According to r2SCAN+rVV10, Si(111):Cl (one Cl atop each top-layer Si atom) at an added Cl coverage of 1.7 per nm² (1.15 nm² cell) (remark: a rebuilt layer, which a real surface needn't reach; from a provisional projection) has a mean Cl-Si ICOHP for added chlorine bonded to 1 Si of -6.78 eV and a mean Cl-Si bond order (ICOBI) for added Cl bonded to 1 Si of 0.81.